Calculations on an O vacancy holding one H (charge +1) in amorphous indium zinc oxide with an atomic In:Zn ratio of 5:1 with r²SCAN (remark: not checked against measurements; a learned potential made the glass; with the core hole its sign may differ; some sites include a lasting rearrangement of the glass) yield a scatter (1σ) of the initial-state O 1s binding-energy shift among 21 sites, each averaged over the O within 4 Å of the defect, relative to the same atoms without it of 0.08 eV. With r²SCAN, we obtain for an O vacancy (charge +2) in amorphous gallium zinc oxide with an atomic Ga:Zn ratio of 1:1 (remark: not checked against measurements; a learned potential made the glass; with the core hole its sign may differ; most sites include a lasting rearrangement of the glass) a scatter (1σ) of the initial-state O 1s binding-energy shift among 36 sites, each averaged over the O within 4 Å of the defect, relative to the same atoms without it of 0.14 eV.